{"compound": "MnPdTeO6", "space_group": "P-31c", "system": "(10-12) surface, ending in 2 O over 2 O and PdTe, from the bulk band edges", "method": "r²SCAN+U", "E_vac − E_CBM [eV]": 5.46}
{"compound": "Ca3C3Cl2", "space_group": "Cmcm", "system": "(130)-oriented surface, top layer Cl, then Ca, from the bulk band edges", "method": "HSE06", "E_vac − E_CBM [eV]": 1.75}
{"compound": "Bi2AsS2", "space_group": "C2/m", "system": "(20-1)-oriented surface, top layer Bi, then S, from the bulk band edges", "method": "HSE06", "E_vac − E_CBM [eV]": 3.54}
{"compound": "La2MgZnSe5", "space_group": "Cmc2_1", "system": "(100)-oriented surface, top layer La2MgZnSe5, then La2MgZnSe5, from the bulk band edges", "method": "HSE06", "E_vac − E_CBM [eV]": 3.26}
{"compound": "MgHgS2", "space_group": "R3m", "system": "(01-18)-oriented surface, top layer MgHgS2, then MgHgS2, from the bulk band edges", "method": "r2SCAN", "E_vac − E_CBM [eV]": 4.94}
{"compound": "Ba2MgB6O12", "space_group": "R-3", "system": "(0001)-oriented surface, top layer Ba, then B3O6, from the bulk band edges", "method": "r2SCAN", "E_vac − E_CBM [eV]": -0.55}
{"compound": "BaSm2PtO5", "space_group": "P4/mbm", "system": "(101) surface, ending in Sm over 2 O, from the bulk band edges", "method": "r2SCAN", "remark": "4f levels left out", "E_vac − E_CBM [eV]": 1.25}
{"compound": "CaMg2Bi2", "space_group": "P-3m1", "system": "(0001)-oriented surface, top layer half a plane of Ca, then Bi, from the bulk band edges", "method": "r²SCAN+rVV10", "E_vac − E_CBM [eV]": 1.38}
{"compound": "CuInSnSe4", "space_group": "I-4", "system": "(001) surface, ending in half a plane of Sn over 2 Se, from the bulk band edges", "method": "HSE06", "E_vac − E_CBM [eV]": 4.21}
{"compound": "PdSeO4", "space_group": "C2/c", "system": "(11-1)-oriented surface, top layer O (out of SeO2), then SeO (out of SeO2) and O, from the bulk band edges", "method": "r2SCAN", "E_vac − E_CBM [eV]": 5.48}
{"compound": "CsNO3", "space_group": "P31", "system": "(10-10) surface, ending in O over O and O, from the bulk band edges", "method": "HSE06", "E_vac − E_CBM [eV]": 1.76}
{"compound": "DyAgSe2", "space_group": "I4_1md", "system": "(100)-oriented surface, top layer DyAgSe2, then DyAgSe2, from the bulk band edges", "method": "HSE06", "remark": "4f levels left out", "E_vac − E_CBM [eV]": 3.05}
{"compound": "PdH2S4O14", "space_group": "P2_1/c", "system": "(100)-oriented surface, top layer H, then O, from the bulk band edges", "method": "HSE06", "E_vac − E_CBM [eV]": 5.05}
{"compound": "In7GaP8", "space_group": "F-43m", "system": "(110)-oriented surface, top layer P, then In4P2, from the bulk band edges", "method": "HSE06", "E_vac − E_CBM [eV]": 4.14}
{"compound": "Eu2W3O12", "space_group": "C2/c", "system": "(001)-oriented surface, top layer O, then WO, from the bulk band edges", "method": "r2SCAN", "E_vac − E_CBM [eV]": 6.98}
{"compound": "SrGaH5", "space_group": "Pnma", "system": "(101) surface, ending in half a plane of H over 2 H, GaH, half a plane of H and Ga, from the bulk band edges", "method": "r2SCAN", "E_vac − E_CBM [eV]": 2.04}
{"compound": "Rb2GeB4O9", "space_group": "P21", "system": "(100) surface, ending in O (out of BO) over B, O, O, BO, O, 2 O, BO, B (out of BO) and Rb3Ge2O2, from the bulk band edges", "method": "HSE06", "E_vac − E_CBM [eV]": 1.35}
{"compound": "sillimanite-type LiZn(SO4)F", "system": "(101)-oriented surface, top layer O (out of S2O2), then SF (out of SOF) and O, from the bulk band edges", "method": "r2SCAN", "E_vac − E_CBM [eV]": 3.45}
{"compound": "cubic perovskite PbTiO3", "system": "(211)-oriented surface, top layer half a plane of O, then PbTiO, from the bulk band edges", "method": "HSE06", "E_vac − E_CBM [eV]": 3.88}
{"compound": "Nb2RuPtSn2", "space_group": "I-42d", "system": "(101) surface, ending in half a plane of Pt over NbSn and Ru, from the bulk band edges", "method": "HSE06", "E_vac − E_CBM [eV]": 3.71}
{"compound": "BeZnSi2As4", "space_group": "I-4", "system": "(001) surface, ending in half a plane of ZnSi over 2 As, from the bulk band edges", "method": "HSE06", "E_vac − E_CBM [eV]": 3.07}
{"compound": "BaGa2O4", "space_group": "P6_322", "system": "(10-10)-oriented surface, top layer Ba2O2, then Ga2O3, from the bulk band edges", "method": "HSE06", "E_vac − E_CBM [eV]": 1.40}
{"compound": "CdSiP2 chalcopyrite", "system": "(001)-oriented surface, top layer half a plane of P, then CdSi, from the bulk band edges", "method": "HSE06", "E_vac − E_CBM [eV]": 4.12}
{"compound": "Mg3ZnO4", "space_group": "P-43m", "system": "(210)-oriented surface, top layer half a plane of Mg, then half a plane of O, Mg (out of MgZn) and 2 O, from the bulk band edges", "method": "r2SCAN", "E_vac − E_CBM [eV]": 2.41}
{"compound": "Ga2Se5", "space_group": "C2/m", "system": "(20-1)-oriented surface, top layer Se, then Se and Ga, from the bulk band edges", "method": "HSE06", "E_vac − E_CBM [eV]": 3.91}
{"compound": "CsKMo3O10", "space_group": "P-1", "system": "(011)-oriented surface, top layer O, then O and CsO, from the bulk band edges", "method": "r2SCAN", "E_vac − E_CBM [eV]": 3.54}
{"compound": "eitelite Na2Mg(CO3)2", "system": "(01-12)-oriented surface, top layer O, then Na, from the bulk band edges", "method": "r2SCAN", "E_vac − E_CBM [eV]": 0.99}
{"compound": "CsCd4As3", "space_group": "P4/mmm", "system": "(101)-oriented surface, top layer half a plane of Cs, then Cd, from the bulk band edges", "method": "HSE06", "E_vac − E_CBM [eV]": 2.79}
{"compound": "LiAlSi", "space_group": "F-43m", "system": "(100)-oriented surface, top layer LiAl, then Si, from the bulk band edges", "method": "r2SCAN", "E_vac − E_CBM [eV]": 3.03}
{"compound": "ZrNb3O6", "space_group": "R-3", "system": "(21-34) surface, ending in ZrNb3O6 over ZrNb3O6, from the bulk band edges", "method": "r2SCAN", "E_vac − E_CBM [eV]": 2.79}
{"compound": "BaSnGeO5", "space_group": "C2/c", "system": "(100)-oriented surface, top layer O, then O and BaSnGeO, from the bulk band edges", "method": "HSE06", "E_vac − E_CBM [eV]": 3.41}
{"compound": "monoclinic AlNbO4", "space_group": "C2/m", "system": "(001) surface, ending in 2 O over Al, from the bulk band edges", "method": "r2SCAN", "E_vac − E_CBM [eV]": 3.53}